{"compound": "RhPtNiAl3", "space_group": "P3m1", "system": "-4.5% biaxial strain in the (0001) plane, other dimensions held", "method": "BEEF-vdW", "electronic density of states near the Fermi level (within about 0.2 eV) [states/eV per atom]": 0.487, "energy relative to the unstrained structure [meV atom⁻¹]": 82.43, "average in-plane normal stress (+ tensile, − compressive) [GPa]": -23.84}
{"compound": "cadmium selenide", "space_group": "P3121", "method": "DFT (LDA)", "remark": "doubtful: the result may owe much to the strain of another method's geometry", "electronic density of states near the Fermi level (within about 0.2 eV) [states/eV per atom]": 0.019}
{"compound": "Cu6InSn", "space_group": "Fm-3m", "method": "DFT (PBEsol)", "electronic density of states near the Fermi level (within about 0.2 eV) [states/eV per atom]": 0.283}
{"compound": "TaAu2", "space_group": "P63/mmc", "system": "fixed TaRh2 cell", "method": "hybrid DFT (HSE06)", "electronic density of states near the Fermi level (within about 0.2 eV) [states/eV per atom]": 0.425}
{"compound": "Ga2SbB2P5", "space_group": "Cm", "system": "fixed Ga2AlB2P5 cell", "method": "hybrid DFT (HSE06)", "electronic density of states near the Fermi level (within about 0.2 eV) [states/eV per atom]": 0.195}
{"compound": "TiMo2TaSi4", "space_group": "Pmm2", "system": "under uniaxial strain of +1.5% in the [010] direction", "method": "DFT (LDA)", "electronic density of states near the Fermi level (within about 0.2 eV) [states/eV per atom]": 0.468}
{"compound": "Zr3MoRu2", "space_group": "P4/mmm", "method": "hybrid DFT (HSE06)", "electronic density of states near the Fermi level (within about 0.2 eV) [states/eV per atom]": 0.504}
{"compound": "Sr2MgAu", "space_group": "Amm2", "method": "DFT (r2SCAN)", "electronic density of states near the Fermi level (within about 0.2 eV) [states/eV per atom]": 0.677, "mean magnitude of the group velocity on the Fermi surface [10⁵ m/s]": 4.274, "intraband plasma frequency ω_p (isotropic average) [eV]": 3.618, "mean ρ_0 × λ over crystal directions [10⁻¹⁶ Ω m²]": 21.33}
{"compound": "HfRu2As2", "space_group": "I4/mmm", "system": "fixed HfRu2P2 cell", "method": "LAK", "electronic density of states near the Fermi level (within about 0.2 eV) [states/eV per atom]": 0.310}
{"compound": "CuZr2", "space_group": "C2/m", "method": "hybrid DFT (HSE06)", "electronic density of states near the Fermi level (within about 0.2 eV) [states/eV per atom]": 0.700}
{"compound": "Sc3Ga", "space_group": "I4/mmm", "method": "DFT (r2SCAN)", "electronic density of states near the Fermi level (within about 0.2 eV) [states/eV per atom]": 0.773, "mean magnitude of the group velocity on the Fermi surface [10⁵ m/s]": 1.899, "intraband plasma frequency ω_p (isotropic average) [eV]": 2.053, "unscreened plasma frequency along c [eV]": 1.764, "mean ρ_0 × λ over crystal directions [10⁻¹⁶ Ω m²]": 33.16, "in-plane ρ_0 × λ (⊥ c) [10⁻¹⁶ Ω m²]": 29.29}
{"compound": "ScIr2Ga", "space_group": "Fm-3m", "system": "biaxially strained by +2% in the (110) plane, cell otherwise fixed", "method": "rSCAN", "electronic density of states near the Fermi level (within about 0.2 eV) [states/eV per atom]": 0.120}
{"compound": "TaMoCN", "space_group": "Pmn21", "method": "revTPSS", "electronic density of states near the Fermi level (within about 0.2 eV) [states/eV per atom]": 0.383}
{"compound": "WMoTiC3", "space_group": "P-6", "method": "DFT (r2SCAN)", "electronic density of states near the Fermi level (within about 0.2 eV) [states/eV per atom]": 0.689}
{"compound": "Y2Mn2CoCuGe4", "space_group": "C222", "method": "HISS", "electronic density of states near the Fermi level (within about 0.2 eV) [states/eV per atom]": 0.213, "maximum site-projected spin moment [μB]": 4.248}
{"compound": "TiMo3", "space_group": "Fm-3m", "method": "DFT (r2SCAN)", "electronic density of states near the Fermi level (within about 0.2 eV) [states/eV per atom]": 0.783, "mean magnitude of the group velocity on the Fermi surface [10⁵ m/s]": 5.690, "G_VRH [GPa]": 66.20, "Hill-averaged Young's modulus [GPa]": 181.2, "elastic stiffness c11 [GPa]": 372.6, "elastic stiffness c12 [GPa]": 159.0}